Simulation summary

Within DFT-r2SCAN, HgNa2 (I4/mcm) is found to have a N(E) within ~0.2 eV of E_F of 0.412 states/eV per atom.